Calculations on a neutral H interstitial in Mg3Zr [P4/mmm] (32-atom cell) with HISS yield a density of states within about 0.4 eV of the Fermi energy of 0.414 states/eV per atom.
Calculations on Sc9Al3N2 [P-3m1] with mBEEF yield a density of states within about 0.4 eV of the Fermi energy of 0.770 states/eV per atom.
With DFT (PBEsol), we obtain for Cd substituting for Al (8-fold site) in MoRu5Al4 [P4/mmm] (1 in 16) a density of states within about 0.4 eV of the Fermi energy of 0.737 states/eV per atom.
With DFT (PBEsol), we obtain for a neutral indium vacancy (next to 3 Ag, 12 Cu and 1 In) in monoclinic AgCu₈In₃ [Cm] (36-atom cell) a density of states within about 0.4 eV of the Fermi energy of 0.363 states/eV per atom.
Calculations on Br substituting for O (site 2 of 3) in Ruddlesden–Popper Sr3V2O7 [I4/mmm] (1 in 28) with DFT (r2SCAN) (remark: doubtful: the cells may be in different spin or electronic states, so their differences needn't come from the stated change) yield a density of states within about 0.4 eV of the Fermi energy of 0.210 states/eV per atom.
With hybrid DFT (HSE06), we obtain for MnRh2In [Fm-3m] (remark: not the ground state) a density of states within about 0.4 eV of the Fermi energy of 0.263 states/eV per atom, a spin polarisation in the vicinity of the Fermi level of -16.14 % and a max. atomic spin moment m_s of 4.355 Bohr magnetons.
Calculations on orthorhombic Sr₂Pt₂SbAs₃ [Amm2] with BEEF-vdW yield a density of states within about 0.4 eV of the Fermi energy of 0.338 states/eV per atom.
With HISS, we obtain for iron on the nickel site in monoclinic ZrNi₂In₅ [C2/m] (1 in 8) a density of states within about 0.4 eV of the Fermi energy of 0.240 states/eV per atom, a spin polarisation in the vicinity of the Fermi level of -2.58 %, a cell spin magnetic moment of 2.995 Bohr magnetons and a max. atomic spin moment m_s of 2.887 Bohr magnetons.
Calculations on hafnium on the yttrium site (next to 12 Si) in hexagonal Y₂RhSi₃ [P6₃/mmc] (1 in 8) with r2SCAN+D3(BJ)-ATM yield a density of states within about 0.4 eV of the Fermi energy of 0.274 states/eV per atom.
Calculations on orthorhombic Sc₆FeCoAg₄ [Amm2] with TM yield a density of states within about 0.4 eV of the Fermi energy of 0.769 states/eV per atom.
With DFT (r2SCAN), we obtain for a neutral tellurium vacancy (next to 1 Cd and 5 Sn) in tetragonal CdSn₄Te₅ [I4/mmm] (50-atom cell) a density of states within about 0.4 eV of the Fermi energy of 0.170 states/eV per atom.
Calculations on hexagonal Zr₅RuSb₃ [P6₃/mcm] with BEEF-vdW yield a density of states within about 0.4 eV of the Fermi energy of 0.793 states/eV per atom.
With DFT (PBEsol), we obtain for triclinic iridium ditelluride [P-1] a density of states within about 0.4 eV of the Fermi energy of 0.406 states/eV per atom.
With DFT (r2SCAN), we obtain for a neutral selenium interstitial in orthorhombic Cu₃AsSe₄ [Pmn2₁] (32-atom cell) a density of states within about 0.4 eV of the Fermi energy of 0.386 states/eV per atom.
Calculations on Mn substituting for Rh in VRh3 [Pm-3m] (1 in 24) with DFT (PBEsol) yield a density of states within about 0.4 eV of the Fermi energy of 0.744 states/eV per atom, a spin polarisation in the vicinity of the Fermi level of -4.21 %, a cell spin magnetic moment of 1.68 Bohr magnetons and a max. atomic spin moment m_s of 2.054 Bohr magnetons.
With DFT (PBEsol), we obtain for a neutral interstitial oxygen atom in trigonal Mg₃RhCu₂ [P-3m1] (36-atom cell) a density of states within about 0.4 eV of the Fermi energy of 0.380 states/eV per atom.
Calculations on monoclinic Zr₃Ir₂NiZn₂Ga [Cm] with rev-vdW-DF2 yield a density of states within about 0.4 eV of the Fermi energy of 0.636 states/eV per atom.
With DFT (PBEsol), we obtain for V substituting for Ga in Ti2GaC MAX phase [P63/mmc] (1 in 8) a density of states within about 0.4 eV of the Fermi energy of 0.517 states/eV per atom, a spin polarisation in the vicinity of the Fermi level of 7.11 %, a cell spin magnetic moment of 1.946 Bohr magnetons and a max. atomic spin moment m_s of 1.409 Bohr magnetons.
With optPBE-vdW, we obtain for Ba2MoW5Se6 [Pm] (remark: doubtful) a density of states within about 0.4 eV of the Fermi energy of 0.409 states/eV per atom.
Calculations on tin on the magnesium site in tetragonal Mg₂YPt₉ [P4/mmm] (1 in 4) with BLYP yield a density of states within about 0.4 eV of the Fermi energy of 0.704 states/eV per atom.
With BEEF-vdW, we obtain for MgLa4N [P-1] a density of states within about 0.4 eV of the Fermi energy of 1.139 states/eV per atom.
With hybrid DFT (HSE06), we obtain for carbon on the nitrogen site in tetragonal La₂NiN₂ [I4/mmm] (1 in 10) (remark: doubtful: the average over energy may be far from the value at the Fermi level itself, and can even change the other way) a density of states within about 0.4 eV of the Fermi energy of 0.230 states/eV per atom.
Calculations on tetragonal SrRuSi₃ [I4mm] with AM05 yield a density of states within about 0.4 eV of the Fermi energy of 0.504 states/eV per atom.
Calculations on vanadium on the silicon site in B2 iron monosilicide (1 in 16) with DFT (PBEsol) (remark: doubtful: the average over energy may be far from the value at the Fermi level itself, and can even change the other way) yield a density of states within about 0.4 eV of the Fermi energy of 0.687 states/eV per atom.
With HSE03, we obtain for a neutral niobium vacancy (site 2 of 3) in rhombohedral Nb₇Pt [R-3m] (32-atom cell) a density of states within about 0.4 eV of the Fermi energy of 0.741 states/eV per atom.
With DFT (PBEsol), we obtain for Lu substituting for Y in YNi2Zn3 [P6/mmm] (1 in 6) a density of states within about 0.4 eV of the Fermi energy of 0.591 states/eV per atom.
Calculations on rhombohedral TiTa₂NbC₃ [R3m] with mBEEF yield a density of states within about 0.4 eV of the Fermi energy of 0.464 states/eV per atom.
With hybrid DFT (HSE06), we obtain for rhombohedral MgSn₂ [R32] (remark: doubtful) a density of states within about 0.4 eV of the Fermi energy of 0.379 states/eV per atom.
Calculations on CaLaBi6 [P4/mmm] with DFT-LDA (remark: doubtful) yield a density of states within about 0.4 eV of the Fermi energy of 0.583 states/eV per atom.
With r2SCAN-L, we obtain for triclinic Ti₃V₃Pb₂O [P1] a density of states within about 0.4 eV of the Fermi energy of 0.754 states/eV per atom.
With DFT (r2SCAN), we obtain for triclinic In₃GaB₄As₆Sb₂ [P1] a density of states within about 0.4 eV of the Fermi energy of 0.095 states/eV per atom and a mixing enthalpy with respect to Cm In₂B₂As₃Sb and Cm Ga₂B₂As₃Sb of 1.332 meV/atom.
With DFT (PBEsol), we obtain for zinc on the magnesium site in tetragonal MgRh₂Si [P4/mmm] (1 in 8) a density of states within about 0.4 eV of the Fermi energy of 0.331 states/eV per atom.